Simulation summary

Task: estimate the r2SCAN meta-GGA result for triclinic Pd16BBi7 (#1).
Answer: volume 18.3 Å³/atom

Task: estimate the r2SCANh result for monoclinic LiSi6N4 (#9).
Answer: volume 13.0 Å³/atom